DFT results

Within r2SCAN ΔSCF, the S–Be complex (S_P–Be_In) in zinc blende indium monophosphide (F-43m) (charge 0, atom: S with 1 Be at 2.36 Å and 3 In at 2.64 Å, part of the defect) (remark: such values missed their lab check, which had only other elements; one k-point can split like atoms by about 0.3 eV) is found to have a core-level S 2p binding-energy shift (relative to S on P's site at charge +1) of -0.30 eV, an initial-state part of the S 2p shift (relative to S on P's site at charge +1) of -0.32 eV and a final-state (screening) part of the S 2p shift (relative to S on P's site at charge +1) of 0.02 eV.
Within PBEsol ΔSCF on r2SCAN geometries, the Cu–S complex (Cuᵢ–S_O) in baddeleyite-type hafnium dioxide (charge -1, on the O site with 3 Hf at 2.04 to 2.14 Å, atom: S with 4 Hf at 2.38 to 2.69 Å, 1 Cu at 2.49 Å and 7 O at 2.57 to 3.00 Å, part of the defect) (remark: such values missed their lab check, which had only other elements) is found to have a core-level S 2p binding-energy shift (relative to S on O's site at charge 0) of -0.20 eV.
Within PBEsol ΔSCF on HSE06+D3(BJ) geometries, an S atom (bonded to 3 Mo at 2.38 to 2.39 Å; 3.1 Å from the defect's centre; 1.6 Å into the monolayer MoS2 from the interface) at S on O's site (charge 0; 1.0 Å into the amorphous Al2O3 from the interface) in a stack of a-Al₂O₃/ML-MoS₂ (remark: atoms' shifts narrowly missed their lab check; one small model of the interface) is found to have a core-level S 2p binding-energy shift (relative to the mean line inside the monolayer MoS2 without the defect) of -0.05 eV, an initial-state part of the S 2p shift (relative to the mean line inside the monolayer MoS2 without the defect) of -0.07 eV and a final-state (screening) part of the S 2p shift (relative to the mean line inside the monolayer MoS2 without the defect) of 0.02 eV.
Within PBEsol ΔSCF on r2SCAN geometries, the vacancy–S complex (V_C–S_C) in 4H-carborundum (4H polytype, charge +2, on the C site with 4 Si at 1.89 Å and the C site with 4 Si at 1.88 to 1.90 Å, atom: S with 4 Si at 2.17 to 2.39 Å, part of the defect) (remark: such values missed their lab check, which had only other elements) is found to have a core-level S 2p binding-energy shift (relative to S on C's site at charge +2) of -0.37 eV.
An S atom (bonded to 3 Mo at 2.35 to 2.36 Å; 1.0 Å from the defect's centre; 1.8 Å into the monolayer MoS2 from the interface) at an S vacancy (charge +1; spin moment 1 μB; 1.5 Å into the monolayer MoS2 from the interface) in a stack of amorphous SiO2 on monolayer MoS2 was studied in r2SCAN ΔSCF on HSE06+D3(BJ) geometries (remark: atoms' shifts narrowly missed their lab check; one small model of the interface; the mean of any spin-split line; includes a wider rearrangement of the stack; atoms move off their sites), where its core-level S 2p binding-energy shift (relative to the same atom without the defect) equals 0.22 eV.
A S vacancy (V_S) in zinc blende ZnS (F-43m) (charge -2, atom: S with 4 Zn at 2.32 to 2.73 Å, 3.6 Å from the defect) was studied in HSE06 ΔSCF on r2SCAN geometries (remark: such values missed their lab check, which had only other elements), where its core-level S 2p binding-energy shift (relative to the perfect crystal) equals -0.97 eV.
Within r2SCAN ΔSCF, S on O's site next to interstitial Ga in beta-Ga2O3 (C2/m) (charge +3, on the Ga site with 4 O at 1.84 to 1.87 Å and the O site with 3 Ga at 1.84 to 1.94 Å, atom: S with 4 Ga at 2.22 to 2.59 Å and 4 O at 2.85 to 2.87 Å, part of the defect) (remark: such values missed their lab check, which had only other elements) is found to have a core-level S 2p binding-energy shift (relative to S on O's site at charge 0) of 1.01 eV, an initial-state part of the S 2p shift (relative to S on O's site at charge 0) of 1.08 eV and a final-state (screening) part of the S 2p shift (relative to S on O's site at charge 0) of -0.07 eV.